Computed values

Q: What does DFT (PBE) give for CsRbMnCl4 (space group I4mm) (spins alternating (110) planes)?
A: The cell volume per atom is 31.5 Å³/atom.

Task: estimate the DFT (PBEsol) result for NiCu4 (space group R-3m) (-1.2% uniaxial strain along [0001]).
Answer: cell volume per atom 11.0 Å³/atom